- aqueous reaction in which H$_2$SO$_5$ oxidizes the silicon–silicon bond of Si(OH)F-Si on an edge of the hydrogen-capped ten-silicon cage representing the silicon (100) face, +3 explicit H2O, [preassociated etchant] = 1 M, stepwise oxidation: r2SCAN-D4/SMD//B3LYP-D4 (remark: this method missed its lab check; the change with temperature is unreliable; a lower path may exist) decadic logarithm of the Eyring–Polanyi rate per bond in s⁻¹ at 80 °C with the pre-formed etchant complex at 1 mol dm⁻³ 3.1, decadic logarithm of the Eyring–Polanyi rate per bond in s⁻¹ at 130 °C with the pre-formed etchant complex at 1 mol dm⁻³ 3.0